Calculated properties

* near-interface N-Si2 dangling bond in the Si3N4/Si(001) system, d_int = 4.1 Å (in a-Si3N4, from interface #2): TASK (remark: one site in one model; one charge is only metastable; the same calculation in HSE06 missed its lab check) E_t − E_v (+1/0), Si -1.48 eV
* α-cristobalite SiO2(101) with 4.9 single silanols per nm², band of the O-H stretch of weakly hydrogen-bonded OH bonded to Si (3 modes per cell) at the reacting site after the step O-H* + SiMe3Cl → O-SiMe2Cl* + CH4, 1.6 nm² cell: r2SCAN+rVV10 (remark: the product may have lower forms) mean internuclear distance r of the bonds taking part in the stretch 0.965 Å, Cartesian interatomic force constant along the bond 47.9 eV/Å², hydrogen-bond length from H to Cl or O 2.41 Å